crystal	symmetry	theory	electronic density of states near the Fermi level (within about 0.2 eV) [states/eV per atom]	avg. Fermi velocity vF [10⁵ m/s]
AuGa₂	Fm-3m	AM05	0.310	11.22